Calculated properties

When a (110)-oriented Ti2VFe surface (space group #123) (8.3 Å film) is calculated with HSE03, the electronic DOS in a window of about ±0.2 eV centered on the Fermi energy is 0.789 states/eV per atom.